Simulation summary

EuMg2H6 (P4/mmm, tetragonal); r²SCAN+U; average spin moment ms per Eu site including the moments it induces: 7 μ_B